SevenNet-0 (machine-learned potential) gives LiNbO3-type ZnGeO3 an enthalpy of formation of -1.52 eV/atom. DFT-PBE gives Sn2GeSi (R3m) an enthalpy of formation of 0.18 eV/atom. DFT-PBEsol predicts that ScNbO4 (P-4m2) has an enthalpy of formation of -3.04 eV/atom. PBE+U gives Mn2CrO4 (Cc) an enthalpy of formation of -2.19 eV/atom. MACE-MPA-0 (machine-learned potential) gives AlB5N4P2 (Cm) (remark: doubtful: it includes the strain energy of another functional's geometry) an enthalpy of formation of -0.48 eV/atom. DFT (r2SCAN) gives Pt2Ir (Immm) (remark: doubtful: it includes the strain energy of another functional's geometry) an enthalpy of formation of 0.10 eV/atom. WC predicts that AlGa2ScS6 (R3) (remark: doubtful: it includes the strain energy of another functional's geometry) has an enthalpy of formation of -1.06 eV/atom. DFT-PBEsol predicts that Nb2HfSr3O9 (P4/mmm) has an enthalpy of formation of -3.13 eV/atom. revPBE+D3(BJ) gives MgZnO2 (Pmn21) an enthalpy of formation of -2.01 eV/atom. DFT-PBE predicts that SnGe5N8 (R-3m) has an enthalpy of formation of 0.05 eV/atom. DFT-PBEsol gives Sn2O3 (P21/c) an enthalpy of formation of -1.58 eV/atom. r2SCAN+rVV10 gives TaV2ReS8 (P2/m) (remark: doubtful: it includes the strain energy of another functional's geometry) an enthalpy of formation of -0.94 eV/atom. DFT (r2SCAN) gives Al3PAs2 (Imm2) an enthalpy of formation of -0.67 eV/atom. DFT-PBE predicts that Ga4Ni4Sr3 (I-43m) has an enthalpy of formation of -0.41 eV/atom. rSCAN gives TiZrN2 (P-6m2) an enthalpy of formation of -1.86 eV/atom. optB88-vdW predicts that Ge2SbAuTe5 (P3m1) (remark: doubtful: it includes the strain energy of another functional's geometry) has an enthalpy of formation of 0.01 eV/atom.